First-principles data

Within r²SCAN, intermetallic CrPd6Sn (P4/mmm, tetragonal) is found to have a log moment slope with log volume of 0.65 and a hydrostatic bulk modulus of 166 GPa. Mn2RuSi (F-43m) was studied in r²SCAN, where its log moment slope with log volume equals 1.49 and its hydrostatic bulk modulus equals 149 GPa. Within r²SCAN, the silver rhodium fluoride Ag2RhF6 (P42/mnm, tetragonal) is found to have a log moment slope with log volume of 0.18 and a hydrostatic bulk modulus of 49.2 GPa. Within r²SCAN, YCoRuGa2 (I-4m2) is found to have a log moment slope with log volume of 10.0 and a hydrostatic bulk modulus of 113 GPa. the strontium silver ruthenium oxide SrAgRu2O8 (C2/m, monoclinic) was studied in r²SCAN, where its log moment slope with log volume equals 0.22 and its hydrostatic bulk modulus equals 11.7 GPa. Within r²SCAN, the calcium zinc platinum oxide Ca2ZnPtO6 (P21/c, monoclinic) is found to have a log moment slope with log volume of 0.13 and a hydrostatic bulk modulus of 149 GPa. the iron cobalt germanide Fe3Co3Ge2 (Pmmm, orthorhombic) was studied in r²SCAN, where its log moment slope with log volume equals 0.69 and its hydrostatic bulk modulus equals 192 GPa. Within r2SCAN+rVV10, W2NbTe2Se4 (P3m1, trigonal) is found to have a log moment slope with log volume of 0.01 and a hydrostatic bulk modulus of 33.4 GPa. La3CTe (Pnma) was studied in r2SCAN+rVV10, where its log moment slope with log volume equals 0.78 and its hydrostatic bulk modulus equals 53.7 GPa. TiTa4Nb5 (P4/mmm) was studied in r²SCAN, where its log moment slope with log volume equals 5.20 and its hydrostatic bulk modulus equals 173 GPa. intermetallic Hf2MnPd9 (P4/mmm, tetragonal) was studied in r²SCAN, where its log moment slope with log volume equals 0.16 and its hydrostatic bulk modulus equals 179 GPa. Within r²SCAN, MnFe3Co8Ga4 (R-3m) is found to have a log moment slope with log volume of 0.72 and a hydrostatic bulk modulus of 197 GPa. Within r2SCAN+U, the nickel aluminum iridium oxide NiAlIrO6 (P-31c, trigonal) is found to have a log moment slope with log volume of 0.76 and a hydrostatic bulk modulus of 153 GPa. Within r²SCAN, the silver zinc fluoride Ag3Zn4F12 (Im-3, cubic) is found to have a log moment slope with log volume of 0.04 and a hydrostatic bulk modulus of 102 GPa. the niobium vanadium sulfide Nb4VS8 (P63/mmc, hexagonal) was studied in r²SCAN, where its log moment slope with log volume equals 1.08 and its hydrostatic bulk modulus equals 84.5 GPa. the silver copper ruthenium fluoride AgCuRuF6 (P42nm, tetragonal) was studied in r²SCAN, where its log moment slope with log volume equals 0.29 and its hydrostatic bulk modulus equals 69.7 GPa. Within r²SCAN, the yttrium magnesium manganese carbide Y2MgMnC (P4/mmm, tetragonal) is found to have a log moment slope with log volume of 0.83 and a hydrostatic bulk modulus of 75.9 GPa. Within r²SCAN, MnO4 (P2/m, monoclinic) is found to have a log moment slope with log volume of 1.35 and a hydrostatic bulk modulus of 70.4 GPa. Within r²SCAN, Ba4GeP (P4/mmm, tetragonal) is found to have a log moment slope with log volume of 0.21 and a hydrostatic bulk modulus of 27.0 GPa. Within r²SCAN, Ca2ZnRuO6 (C2/m) is found to have a log moment slope with log volume of 0.05 and a hydrostatic bulk modulus of 150 GPa. Within r2SCAN+U, the lanthanum nickel iron oxide La4Ni3FeO12 (P-1, triclinic) is found to have a log moment slope with log volume of 0.56 and a hydrostatic bulk modulus of 174 GPa. the scandium aluminum boride Sc3Al2B2 (Cmmm, orthorhombic) was studied in r²SCAN, where its log moment slope with log volume equals 3.73 and its hydrostatic bulk modulus equals 108 GPa. intermetallic La3Ag2In (P-3m1, trigonal) was studied in r²SCAN, where its log moment slope with log volume equals -4.41 and its hydrostatic bulk modulus equals 51.1 GPa. Within r²SCAN, intermetallic Nb5Mo4Fe (P4/mmm, tetragonal) is found to have a log moment slope with log volume of 2.99 and a hydrostatic bulk modulus of 209 GPa.